Simulation summary

CsBiF6 (R-3) was studied in DFT-r2SCAN, where its rms displacement of Cs along c at 298 K equals 0.197 angstrom, its 298 K rms displacement ⟨u_⊥c²⟩^(1/2) of cesium atoms equals 0.164 angstrom, its rms displacement of Bi along c at 298 K equals 0.186 angstrom, its 298 K rms displacement ⟨u_⊥c²⟩^(1/2) of bismuth atoms equals 0.140 angstrom, its rms displacement of F along c at 298 K equals 0.239 angstrom and its 298 K rms displacement ⟨u_⊥c²⟩^(1/2) of fluorine atoms equals 0.195 angstrom.
HoAgTe2 (P-421m) was studied in r2SCAN+rVV10, where its rms displacement of Ag along c at 298 K equals 0.159 angstrom, its 298 K rms displacement ⟨u_⊥c²⟩^(1/2) of silver atoms equals 0.157 angstrom, its rms displacement of Ho along c at 298 K equals 0.105 angstrom, its 298 K rms displacement ⟨u_⊥c²⟩^(1/2) of holmium atoms equals 0.106 angstrom, its rms displacement of Te along c at 298 K equals 0.107 angstrom and its 298 K rms displacement ⟨u_⊥c²⟩^(1/2) of tellurium atoms equals 0.109 angstrom.
Ba2Bi2O2Te3 (C2/m, no. 12) was studied in r2SCAN+rVV10, where its u_rms(Ba) along a at 298 K equals 0.109 angstrom, its Ba rms displacement from equilibrium along b, ⟨u_b²⟩^(1/2), at 298 K equals 0.104 angstrom, its rms displacement of Ba along c at 298 K equals 0.109 angstrom, its u_rms(Bi) along a at 298 K equals 0.114 angstrom, its Bi rms displacement from equilibrium along b, ⟨u_b²⟩^(1/2), at 298 K equals 0.105 angstrom and its rms displacement of Bi along c at 298 K equals 0.100 angstrom.
Within DFT-r2SCAN, Zn2SiS4 (I-42m, no. 121) is found to have an rms displacement of Zn along c at 298 K of 0.112 angstrom, a 298 K rms displacement ⟨u_⊥c²⟩^(1/2) of zinc atoms of 0.103 angstrom, an rms displacement of Si along c at 298 K of 0.085 angstrom, a 298 K rms displacement ⟨u_⊥c²⟩^(1/2) of silicon atoms of 0.091 angstrom, an rms displacement of S along c at 298 K of 0.102 angstrom and a 298 K rms displacement ⟨u_⊥c²⟩^(1/2) of sulfur atoms of 0.095 angstrom.
Within DFT-r2SCAN, CaCd2 (Imma) is found to have a u_rms(Ca) along a at 298 K of 0.127 angstrom, a Ca rms displacement from equilibrium along b, ⟨u_b²⟩^(1/2), at 298 K of 0.117 angstrom, an rms displacement of Ca along c at 298 K of 0.128 angstrom, a u_rms(Cd) along a at 298 K of 0.111 angstrom, a Cd rms displacement from equilibrium along b, ⟨u_b²⟩^(1/2), at 298 K of 0.149 angstrom and an rms displacement of Cd along c at 298 K of 0.117 angstrom.
Ba2Cr3As2O2 (I4/mmm, no. 139) was studied in DFT-r2SCAN, where its rms displacement of Ba along c at 298 K equals 0.085 angstrom, its 298 K rms displacement ⟨u_⊥c²⟩^(1/2) of barium atoms equals 0.081 angstrom, its rms displacement of Cr along c at 298 K equals 0.096 angstrom, its 298 K rms displacement ⟨u_⊥c²⟩^(1/2) of chromium atoms equals 0.086 angstrom, its rms displacement of As along c at 298 K equals 0.099 angstrom and its 298 K rms displacement ⟨u_⊥c²⟩^(1/2) of arsenic atoms equals 0.088 angstrom.
Within r2SCAN+rVV10, SrYAgTe3 (Pnma) is found to have a u_rms(Ag) along a at 298 K of 0.144 angstrom, an Ag rms displacement from equilibrium along b, ⟨u_b²⟩^(1/2), at 298 K of 0.134 angstrom, an rms displacement of Ag along c at 298 K of 0.141 angstrom, a u_rms(Sr) along a at 298 K of 0.116 angstrom, a Sr rms displacement from equilibrium along b, ⟨u_b²⟩^(1/2), at 298 K of 0.100 angstrom and an rms displacement of Sr along c at 298 K of 0.150 angstrom.
Within DFT-r2SCAN, YSiO (R-3m, no. 166) is found to have an rms displacement of Y along c at 298 K of 0.067 angstrom, a 298 K rms displacement ⟨u_⊥c²⟩^(1/2) of yttrium atoms of 0.068 angstrom, an rms displacement of Si along c at 298 K of 0.074 angstrom, a 298 K rms displacement ⟨u_⊥c²⟩^(1/2) of silicon atoms of 0.075 angstrom, an rms displacement of O along c at 298 K of 0.077 angstrom and a 298 K rms displacement ⟨u_⊥c²⟩^(1/2) of oxygen atoms of 0.077 angstrom.
β-GaO(OH) (Pmn21, no. 31) was studied in DFT-r2SCAN, where its u_rms(Ga) along a at 298 K equals 0.056 angstrom, its Ga rms displacement from equilibrium along b, ⟨u_b²⟩^(1/2), at 298 K equals 0.065 angstrom, its rms displacement of Ga along c at 298 K equals 0.062 angstrom, its u_rms(O) along a at 298 K equals 0.067 angstrom, its O rms displacement from equilibrium along b, ⟨u_b²⟩^(1/2), at 298 K equals 0.067 angstrom and its rms displacement of O along c at 298 K equals 0.067 angstrom.
ReO2Cl3 (Pnnm, no. 58) was studied in r2SCAN+rVV10, where its u_rms(Cl) along a at 298 K equals 0.151 angstrom, its Cl rms displacement from equilibrium along b, ⟨u_b²⟩^(1/2), at 298 K equals 0.149 angstrom and its rms displacement of Cl along c at 298 K equals 0.173 angstrom.
Within DFT-r2SCAN, SrMg2P2 (P-3m1, no. 164) is found to have an rms displacement of Sr along c at 298 K of 0.089 angstrom, a 298 K rms displacement ⟨u_⊥c²⟩^(1/2) of strontium atoms of 0.090 angstrom, an rms displacement of Mg along c at 298 K of 0.090 angstrom, a 298 K rms displacement ⟨u_⊥c²⟩^(1/2) of magnesium atoms of 0.092 angstrom, an rms displacement of P along c at 298 K of 0.083 angstrom and a 298 K rms displacement ⟨u_⊥c²⟩^(1/2) of phosphorus atoms of 0.082 angstrom.
Within DFT-r2SCAN, K2Ag2GeS4 (Fddd, no. 70) is found to have a u_rms(K) along a at 298 K of 0.228 angstrom, a K rms displacement from equilibrium along b, ⟨u_b²⟩^(1/2), at 298 K of 0.185 angstrom, an rms displacement of K along c at 298 K of 0.145 angstrom, a u_rms(Ag) along a at 298 K of 0.131 angstrom, an Ag rms displacement from equilibrium along b, ⟨u_b²⟩^(1/2), at 298 K of 0.180 angstrom and an rms displacement of Ag along c at 298 K of 0.220 angstrom.
Sr2ZnSbN (P21/m, no. 11) was studied in r2SCAN+rVV10, where its u_rms(Sb) along a at 298 K equals 0.090 angstrom, its Sb rms displacement from equilibrium along b, ⟨u_b²⟩^(1/2), at 298 K equals 0.082 angstrom, its rms displacement of Sb along c at 298 K equals 0.107 angstrom, its u_rms(N) along a at 298 K equals 0.088 angstrom, its N rms displacement from equilibrium along b, ⟨u_b²⟩^(1/2), at 298 K equals 0.104 angstrom and its rms displacement of N along c at 298 K equals 0.115 angstrom.
Within DFT-r2SCAN, Ca2GaRuO6 (P21/c, no. 14) is found to have a u_rms(Ca) along a at 298 K of 0.080 angstrom, a Ca rms displacement from equilibrium along b, ⟨u_b²⟩^(1/2), at 298 K of 0.078 angstrom, an rms displacement of Ca along c at 298 K of 0.081 angstrom, a u_rms(Ga) along a at 298 K of 0.063 angstrom, a Ga rms displacement from equilibrium along b, ⟨u_b²⟩^(1/2), at 298 K of 0.062 angstrom and an rms displacement of Ga along c at 298 K of 0.063 angstrom.
Within DFT-r2SCAN, Gd6BiO12 (R-3, no. 148) is found to have an rms displacement of Gd along c at 298 K of 0.065 angstrom, a 298 K rms displacement ⟨u_⊥c²⟩^(1/2) of gadolinium atoms of 0.068 angstrom, an rms displacement of Bi along c at 298 K of 0.058 angstrom, a 298 K rms displacement ⟨u_⊥c²⟩^(1/2) of bismuth atoms of 0.055 angstrom, an rms displacement of O along c at 298 K of 0.081 angstrom and a 298 K rms displacement ⟨u_⊥c²⟩^(1/2) of oxygen atoms of 0.082 angstrom.
Within DFT-r2SCAN, LaCr4Al8 (I4/mmm, no. 139) is found to have an rms displacement of La along c at 298 K of 0.072 angstrom, a 298 K rms displacement ⟨u_⊥c²⟩^(1/2) of lanthanum atoms of 0.068 angstrom, an rms displacement of Cr along c at 298 K of 0.069 angstrom, a 298 K rms displacement ⟨u_⊥c²⟩^(1/2) of chromium atoms of 0.069 angstrom, an rms displacement of Al along c at 298 K of 0.085 angstrom and a 298 K rms displacement ⟨u_⊥c²⟩^(1/2) of aluminum atoms of 0.078 angstrom.